| formula | system | theory | remark | result |
|---|---|---|---|---|
| amorphous In-Ga oxide (In:Ga = 3:1) | O atom (bonded to 3 Ga; 3.58 Å from the defect) at interstitial H (charge -1; as a hydroxyl; nearest metals In at 2.7 Å, In at 2.7 Å, In at 2.7 Å, Ga at 2.8 Å and In at 3.2 Å) | HSE06 on r2SCAN geometries | such values missed their lab check; a learned potential made the glass; metals trap two of the electrons, and in HSE06 such forms are almost never as stable as charge +1; includes a lasting rearrangement of the glass | ¹⁷O NMR quadrupolar coupling parameter C_Q 7.07 MHz |
| melt-quenched amorphous InGaZnO₄ (quench rate 270 K/ps) | O atom (bonded to 2 Ga and 1 Zn; 1.97 Å from the defect) at interstitial H (charge -1; as a hydroxyl; nearest metals Zn at 2.4 Å, Ga at 2.4 Å, Ga at 2.5 Å, In at 2.7 Å and Zn at 2.7 Å) | HSE06 on r2SCAN geometries | such values missed their lab check; a learned potential made the glass; the structure isn't a minimum in HSE06; it may ionize in a larger cell; metals trap two of the electrons, and in HSE06 such forms are almost never as stable as charge +1 | ¹⁷O NMR quadrupolar coupling parameter C_Q 4.99 MHz |
| non-crystalline In–Ga–Zn oxide with [In]:[Ga]:[Zn] = 3:2:1 | O atom (of a hydroxyl; neighbours Zn at 2.05 Å (which has 5 O), In at 2.16 Å (6 O), In at 2.63 Å (6 O); H at 0.975 Å; 0.97 Å from the defect) at interstitial H (charge +1; as a hydroxyl; nearest metals Zn at 2.4 Å, Ga at 2.5 Å, In at 2.6 Å, In at 2.9 Å and Ga at 3.0 Å) | r2SCAN | such values missed their lab check; a learned potential made the glass | ¹⁷O NMR quadrupolar coupling parameter C_Q -5.68 MHz; EFG tensor asymmetry 0.81 |
| amorphous In-Zn oxide (In:Zn = 1:2) | O atom (bonded to 1 In and 3 Zn; 3.20 Å from the defect) at interstitial H (charge -1; as a hydroxyl; nearest metals Zn at 2.3 Å, Zn at 2.6 Å, Zn at 2.6 Å, Zn at 2.6 Å and Zn at 2.7 Å) | LAK on r2SCAN geometries | such values missed their lab check; a learned potential made the glass; it may ionize in a larger cell; metals trap two of the electrons, and in HSE06 such forms are almost never as stable as charge +1; the sign means little, as η is near 1 | ¹⁷O NMR quadrupolar coupling parameter C_Q -2.40 MHz |